Calculated properties

Calculations on In2Al3AsBi4 [#160] (at the lattice parameters of In2Al3AsSb4) with r²SCAN yield a lowest optical phonon at the zone centre (negative if imaginary) of 18.72 cm⁻¹.

Calculations on RbBC [#194] with HSE06 yield a calculated band gap of 0.66 eV.

Calculations on ZrTi2MoGe2 [P4mm] with PET-OMat-S (machine-learned potential) yield a volume of 16.8 Å³ per atom.

Calculations on Ag2Zn [I4/mmm] (+2.4% biaxial strain in the (100) plane) with r²SCAN yield a density of states within about 0.2 eV of the Fermi level of 0.273 states/eV per atom, a mean Fermi velocity of 12.07 10⁵ m/s and a mean in-plane stress, positive in tension of 1.314 GPa.

With MACE-MPA-0+D3(BJ) (machine-learned potential), we obtain for K2PtAs2 [#63] (remark: doubtful: it relaxed to a cell whose proportions differ from the given one's by over 8%) an energy of formation of -0.47 eV per atom.

Calculations on La2Fe2Al2C [#12] (biaxial ε∥ = +1.6%, (001) plane) with SevenNet-l3i5 (machine-learned potential) yield a lowest optical phonon at the zone centre (negative if imaginary) of 87.77 cm⁻¹.

With HSE06, we obtain for Ti2CuAl5 [#65] a calculated band gap of 0.00 eV.

With PBEsol, we obtain for SnSi3 [#59] (-2.25% biaxial (010) strain at constant perpendicular cell length) (remark: doubtful: the gap is so narrow that the bands may be crossed or inverted) a calculated band gap of 0.04 eV.

Calculations on RbBaBi [P63/mmc] with GAM (remark: doubtful: the k-points may have missed a band edge, or a crossing of bands) yield a calculated smallest direct gap of 0.586 eV.

Calculations on Pb2MgSnTe4 [#160] with PBEsol yield an energy of formation of -0.45 eV per atom.

Calculations on Pd2In3 [#164] (biaxial ε∥ = -0.8%, (0001) plane) with PET-OMat-S (machine-learned potential) yield an energy relative to the unstrained cell of 1.118 meV/atom and a mean in-plane stress, positive in tension of -1.089 GPa.

With PBEsol, we obtain for Cu2Si [#129] a density of states within about 0.2 eV of the Fermi level of 0.319 states/eV per atom, a Drude plasma energy (mean over directions) of 8.540 eV, a Drude plasma energy (in the basal plane) of 9.070 eV, a Drude plasma energy (along c) of 7.367 eV, a resistivity times mean free path, ρλ (mean over directions) of 6.919 10⁻¹⁶ Ω m² and a resistivity times mean free path, ρλ (in the basal plane) of 6.219 10⁻¹⁶ Ω m².

With PBEsol, we obtain for CaCuPtSi2 [#119] (+2.4% biaxial (001) strain at constant perpendicular cell length) a lowest optical phonon at the zone centre (negative if imaginary) of 75.83 cm⁻¹.

With HSE06, we obtain for ZrNiCu4 [F-43m] an energy of formation of -0.12 eV per atom.

Calculations on IrRh [#59] with r²SCAN yield an electron-phonon coupling constant λ of 0.424 and an electrons' mean free path at 300 K of 7.044 nm.

With HSE06, we obtain for Co4Al4SiGe [#12] an energy of formation of -0.27 eV per atom.